With DFT-PBEsol, we obtain for VB (Pnma) an E_f of -0.9 eV per atom. Measurements on VB (Cmcm) find a formation enthalpy of -138.49 kJ/mol (298 K).
Calculations on monoclinic CsLiMgS2 (No. 12) with hybrid DFT (HSE06) yield a calculated E_g^dir of 4.235 eV.
With mBEEF, we obtain for rhombohedral Ta2CuAl3 (No. 166) an E_f of -0.4 eV per atom.
With optB88-vdW, we obtain for VFeF6 (R-3) an average DOS within approximately ±0.2 eV of the Fermi level of 0.618 states/eV per atom, a spin polarization P close to the Fermi level of -100 % and a maximum spin magnetic moment on a single atom of 3.854 Bohr magnetons.
Calculations on hexagonal HfZrCSe (No. 186) (keeping the HfZrCS lattice) with r2SCAN+SOC yield an average DOS within approximately ±0.2 eV of the Fermi level of 0.166 states/eV per atom.
Calculations on orthorhombic LaSeCl (No. 59) with rVV10 yield a V/N of 30 Å3/atom.
With DFT (r2SCAN), we obtain for orthorhombic YGa (No. 63) (remark: without LO-TO splitting) a highest-frequency Γ mode without LO–TO splitting of 199 cm^-1.
Calculations on KLiPdCl6 (P312) (-2.4% biaxial strain in the (11-20) plane) with DFT-PBEsol yield a calculated electronic band gap of 1.5 eV.
Calculations on rhombohedral Mg4SeTe3 (No. 160) ((0001) biaxial strain, ε = -2.4%) with DFT (r2SCAN) yield an elastic strain energy of 8.515 meV per atom and a mean in-plane stress (negative in compression) of -1.827 GPa.
With DFT-PBEsol, we obtain for anatase TiO2 ((001) biaxial strain, ε = +0.8%) an out-of-plane strain normal to (001) of -1.186 %.
Calculations on trigonal Sn3S2Se4 (No. 164) ((0001) biaxial strain, ε = +3%) with HSE06+D3 yield a V/N of 26 Å3/atom.
With DFT-PBEsol, we obtain for cubic MgHfCu4 (No. 216) a compression modulus of 136 GPa.
With PET-MAD-S 1.6 (machine-learned potential), we obtain for InGa2AlP4 (P3m1) (on the lattice of InGa2AlAs4) a lowest q = 0 optical phonon frequency ν_opt (minus sign if imaginary) of 56.59 cm^-1.
Calculations on rhombohedral CdPbF6 (No. 148) ((0001) biaxial strain, ε = +1.5%) with DFT (LDA) (remark: without LO-TO splitting) yield a highest-frequency Γ mode without LO–TO splitting of 515 cm^-1.
Calculations on Ti6CuRu2Zn3 (Cmmm) with rMS-RPBEl yield a calculated electronic band gap of 0.0 eV.
With DFT (r2SCAN), we obtain for tetragonal K2TlInCl8 (No. 82) (at p = 1 GPa) a unit cell dimension a of 6.822 angstrom, a unit cell dimension c of 14.83 angstrom, a ρ of 3.276 g/cm³, a mean NN distance of 2.538 angstrom, a shortest In–neighbor distance in the first coordination shell of 2.385 angstrom and a d_max from In to its first coordination shell of 2.385 angstrom.
With DFT (r2SCAN), we obtain for monoclinic Cu2ZnY2Se5 (No. 8) a V/N of 25 Å3/atom.
With r2SCAN+SOC, we obtain for orthorhombic W2AlRh (No. 25) a V/N of 15 Å3/atom.
Calculations on In2GaBP3Sb (Amm2) with DFT-PBEsol (remark: doubtful: the gap is so narrow that the bands may be inverted) yield a hole effective mass (harmonic mean over directions) of 0.126 m_0.
Calculations on SrNiRuSiGe (C2221) with DFT (LDA) (remark: doubtful: it includes the strain energy of another functional's geometry) yield a mixing energy relative to SrNiRuGe2 and SrNiRuSi2 in the I-4m2 structure of -4.686 meV per atom.
Calculations on cubic Mg6SiO8 (No. 225) with DFT (r2SCAN) yield an E_f of -3.0 eV per atom.
Calculations on tetragonal W2IrCu (No. 139) with vdW-DF-cx yield an E_f of 0.1 eV per atom.
With DFT (r2SCAN), we obtain for tetragonal K2Bi2O2SSe (No. 99) a CBM effective mass of 0.26 m_0.
With HSEsol, we obtain for rhombohedral Nb2Mo3 (No. 166) a V/N of 16 Å3/atom.
Calculations on trigonal SbGaSO6 (No. 149) with mTASK yield a CBM effective mass of 0.59 m_0.
Calculations on NbRuCuAl (F-43m) with DFT (LDA) yield an average DOS within approximately ±0.2 eV of the Fermi level of 0.920 states/eV per atom and an avg. Fermi velocity v_F of 2.607 10⁵ m/s.
Calculations on Ba5AsP7 (Cm) with PET-OMat-S (machine-learned potential) yield a lowest q = 0 optical phonon frequency ν_opt (minus sign if imaginary) of 30.06 cm^-1.
Calculations on tetragonal Ta2AuAl (No. 139) with hybrid DFT (HSE06) yield an E_f of -0.3 eV per atom.
With r2SCAN+D3(BJ), we obtain for monoclinic Hf2PtSe3STe2 (No. 8) a ρ of 7.864 g/cm³, a mean NN distance of 2.579 angstrom, a unit cell dimension a of 19.03 angstrom, a length of lattice vector b of 3.788 angstrom, a unit cell dimension c of 6.310 angstrom and a β angle of the conventional unit cell of 91.80 degrees.
Calculations on cubic Na4Br3I (No. 221) with PBE0 yield a V/N of 29 Å3/atom.
Calculations on CGeSi6 (Cm) with DFT-PBEsol yield a calculated electronic band gap of 0.0 eV.
Calculations on rhombohedral PrAlO3 with PBEsol+U yield a magnetic moment per atom of 0.4 μB per atom.